First-principles data

1. activated complex in the gas-phase protolytic reaction between WCl4F and HF that yields WCl3F2 and HCl, reaction path with 2S+1 = 2: ωB97X-D3(BJ) W-Cl distance (breaking bond) 2.57 Å, W-Cl Mayer bond order (breaking bond) 0.51, H-F distance (breaking bond) 1.29 Å, H-F Mayer bond order (breaking bond) 0.31, W-F distance (forming bond) 2.06 Å, W-F Mayer bond order (forming bond) 0.54
2. product complex for the gas-phase abstraction reaction WCl6 + GeH3 → WCl5 + GeH3Cl, calculated as a doublet: ωB97X-D3(BJ) W-Cl distance (bond that the reaction breaks) 2.65 Å, W-Cl Mayer bond order (bond that the reaction breaks) 0.38, Ge-Cl distance (bond that the reaction forms) 2.21 Å, Ge-Cl Mayer bond order (bond that the reaction forms) 0.81
3. activated complex in the gas-phase protolytic reaction between WO2Cl2 and H2O2 that yields WO2(OOH)Cl and HCl, on the S = 0 spin surface: ωB97X-D3(BJ) W-Cl distance (breaking bond) 2.67 Å, W-Cl Mayer bond order (breaking bond) 0.45, H-O distance (breaking bond) 1.29 Å, H-O Mayer bond order (breaking bond) 0.36, W-O distance (forming bond) 2.09 Å, W-O Mayer bond order (forming bond) 0.76
4. gas-phase WH(O)2Cl···AlH3 adduct formed prior to ligand exchange to WH2(O)2 and AlH2Cl, 2S+1 = 1: ωB97X-D3(BJ) W-Cl distance (bond that the reaction breaks) 2.25 Å, W-Cl Mayer bond order (bond that the reaction breaks) 1.15, Al-H distance (bond that the reaction breaks) 1.72 Å, Al-H Mayer bond order (bond that the reaction breaks) 0.49, W-H distance (bond that the reaction forms) 2.03 Å, W-H Mayer bond order (bond that the reaction forms) 0.42
5. pre-reactive complex for the protonolysis reaction WO(CH3O)Cl3 + CH3OH → WO(CH3O)2Cl2 + HCl in the gas phase, 2S+1 = 1: ωB97X-D3(BJ) W-Cl distance (bond that the reaction breaks) 2.35 Å, W-Cl Mayer bond order (bond that the reaction breaks) 0.94, H-O distance (bond that the reaction breaks) 0.97 Å, H-O Mayer bond order (bond that the reaction breaks) 0.93, W-O distance (bond that the reaction forms) 2.43 Å, W-O Mayer bond order (bond that the reaction forms) 0.23
6. the gas-phase protolysis WOClI3 + HI → WOI4 + HCl: ωB97X-D3(BJ) W-Cl distance (reacting bond in the first reactant) 2.28 Å, W-Cl Mayer bond order (reacting bond in the first reactant) 1.09, Hirshfeld charge on the W in the first reactant 0.53 e, H-I distance (reacting bond in the second reactant) 1.61 Å, H-I Mayer bond order (reacting bond in the second reactant) 0.99